First-principles data

Compound  Symmetry  Functional  Result
silver bismuth selenide Ag₃BiSe₃  R-3  r2SCAN + spin-orbit coupling  valence spin splitting 0.00 meV; valence spin splitting coefficient α 0.00 eV Å; conduction spin splitting 0.00 meV; conduction spin splitting coefficient α 0.00 eV Å
lanthanum thorium sulfide La₂ThS₅  Pnma  r2SCAN + spin-orbit coupling  valence spin splitting 0.00 meV; valence spin splitting coefficient α 0.00 eV Å; conduction spin splitting 0.00 meV; conduction spin splitting coefficient α 0.00 eV Å
TlH₂PO₃Se  Cm  r2SCAN + spin-orbit coupling  valence spin splitting 43 meV; valence spin splitting coefficient α 0.33 eV Å; conduction spin splitting 50 meV; conduction spin splitting coefficient α 0.55 eV Å
YCuSnSeS₂  Cmcm  r2SCAN + spin-orbit coupling  valence spin splitting 0.00 meV; valence spin splitting coefficient α 0.00 eV Å; conduction spin splitting 0.00 meV; conduction spin splitting coefficient α 0.00 eV Å
C₈H₆CrO₄  P-1  r2SCAN + spin-orbit coupling  valence spin splitting 0.00 meV; valence spin splitting coefficient α 0.00 eV Å; conduction spin splitting 0.00 meV; conduction spin splitting coefficient α 0.00 eV Å
Cs₂LiSbBr₆  Fm-3m  r2SCAN + spin-orbit coupling  valence spin splitting 0.00 meV; valence spin splitting coefficient α 0.00 eV Å; conduction spin splitting 0.00 meV; conduction spin splitting coefficient α 0.00 eV Å
C₄H₄N₂  Pna2₁  r2SCAN + spin-orbit coupling  valence spin splitting 1 meV; conduction spin splitting 0.00 meV
cesium molybdenum selenide Cs₃MoSe₃  C2/m  r2SCAN + spin-orbit coupling  valence spin splitting 0.00 meV; valence spin splitting coefficient α 0.00 eV Å; conduction spin splitting 0.00 meV; conduction spin splitting coefficient α 0.00 eV Å
SrB₂TeO₆  R-3  r2SCAN + spin-orbit coupling  valence spin splitting 0.00 meV; valence spin splitting coefficient α 0.00 eV Å; conduction spin splitting 0.00 meV; conduction spin splitting coefficient α 0.00 eV Å
(BIBr2)(BI3)  Pm  r2SCAN + spin-orbit coupling  valence spin splitting 4 meV; conduction spin splitting 12 meV; conduction spin splitting coefficient α 0.05 eV Å
cesium copper mercury sulfide CsCuHgS₂  P2/c  r2SCAN + spin-orbit coupling  valence spin splitting 0.00 meV; valence spin splitting coefficient α 0.00 eV Å; conduction spin splitting 0.00 meV; conduction spin splitting coefficient α 0.00 eV Å
calcium scandium aluminum selenide Ca₂ScAlSe₅  Cmc2₁  r2SCAN + spin-orbit coupling  valence spin splitting 0.00 meV; conduction spin splitting 0.00 meV